DFT results

When La2NiCdO6 (R-3) (on the lattice of La2NiZnO6) is calculated with GGA-PBEsol (remark: doubtful), the hole effective mass (harmonic mean over directions) is 2.890 m_e. When PdWNb$_6$ (I4/mmm, No. 139) is calculated with HSE, the compression modulus is 206 GPa.